Computed values

Calculations on Pt2TiScCa(100) surface [I-4m2] (8.7 Å thin film) with rev-vdW-DF2 yield an E_surf of 1.49 J m⁻². Calculations on Ni3Pt2Co(11-20) surface [P3m1] (5.3 Å thin film) with hybrid DFT (HSE06) (remark: doubtful: it includes the strain energy of another functional's geometry) yield an E_surf of 1.88 J m⁻². Calculations on Zn2La3(101) surface [I4/mmm] (11.0 Å thin film) with hybrid DFT (HSE06) (remark: doubtful: it includes the strain energy of another functional's geometry) yield an E_surf of 0.94 J m⁻². Calculations on the (110) surface of ScZrRuCo [F-43m] (6.7 Å film) with DFT (PBEsol) yield an E_surf of 2.16 J m⁻². Calculations on AlBa3N3(11-20) surface [P63/m] (8.0 Å thin film) with r²SCAN+D3(BJ)-ATM+SOC yield an E_surf of 1.00 J m⁻². With vdW-DF2, we obtain for GaSrSb(110) surface [Pnma] (8.3 Å thin film) (remark: doubtful: it includes the strain energy of another functional's geometry) an E_surf of 0.49 J m⁻². Calculations on Al2AuCa(001) surface [Cmcm] (14.0 Å thin film) with HSEsol (remark: doubtful: it includes the strain energy of another functional's geometry) yield an E_surf of 1.51 J m⁻². Calculations on orthorhombic gadolinium chromite(100) surface (11.0 Å thin film) with HISS (remark: not the ground state; doubtful: it includes the strain energy of another functional's geometry) yield an E_surf of 1.72 J m⁻². Calculations on the (001) surface of Y2Al3Si2 [C2/m] (19.3 Å film) with MACE-MPA-0 (machine-learned potential) yield an E_surf of 1.26 J m⁻². With HISS, we obtain for GaAuBa(001) surface [P213] (10.4 Å thin film) (remark: doubtful: it includes the strain energy of another functional's geometry) an E_surf of 0.76 J m⁻². With DFT (r2SCAN), we obtain for the (0001) surface of IrPt3Sb8 [R-3] (7.5 Å film) an E_surf of 1.14 J m⁻². Calculations on Ga2Co(001) surface [Cmcm] (12.1 Å thin film) with vdW-DF (remark: doubtful: it includes the strain energy of another functional's geometry) yield an E_surf of 1.25 J m⁻². Calculations on the (110) surface of MgSc2Ir [P4/mmm] (4.4 Å film) with PET-OMAD-S (machine-learned potential) yield an E_surf of 1.09 J m⁻². With MACE-MPA-0 (machine-learned potential), we obtain for Co2Rh3Ru(11-20) surface [P3m1] (6.6 Å thin film) an E_surf of 2.45 J m⁻². With MACE-MPA-0 (machine-learned potential), we obtain for the (11-20) surface of Hg3ZnSe2Te2 [R3m] (6.6 Å film) an E_surf of 0.09 J m⁻². With DFT (r2SCAN), we obtain for the (001) face of InBr2 (indium dibromide) [Pnna] (15.5 Å thin film) an E_surf of 0.06 J m⁻². With DFT (PBEsol), we obtain for Sn3CuAu(100) surface [P-1] (7.7 Å thin film) an E_surf of 0.62 J m⁻². Calculations on the (100) surface of Nb5Fe [Cmmm] (4.5 Å film) with DFT (r2SCAN) (remark: doubtful: it includes the strain energy of another functional's geometry) yield an E_surf of 2.26 J m⁻². With DFT (r2SCAN), we obtain for YAsSe(010) surface [Pnma] (3.9 Å thin film) an E_surf of 0.57 J m⁻². With vdW-DF2, we obtain for Nb4GeC2Sb(11-20) surface [P-6m2] (8.2 Å thin film) (remark: doubtful: it includes the strain energy of another functional's geometry) an E_surf of 1.59 J m⁻². Calculations on Hg2BeTe3(100) surface [Cmc21] (13.1 Å thin film) with HISS (remark: doubtful: it includes the strain energy of another functional's geometry) yield an E_surf of 0.16 J m⁻². Calculations on TlKO(010) surface [C2/m] (3.6 Å thin film) with MACE-MPA-0 (machine-learned potential) (remark: doubtful) yield an E_surf of 0.28 J m⁻². Calculations on CuNb2CS2(11-20) surface [P3m1] (6.6 Å thin film) with DFT-LDA (remark: doubtful: it includes the strain energy of another functional's geometry) yield an E_surf of 1.78 J m⁻². With hybrid DFT (HSE06), we obtain for SnPb3Se4(110) surface [P4/mmm] (12.1 Å thin film) an E_surf of 0.07 J m⁻².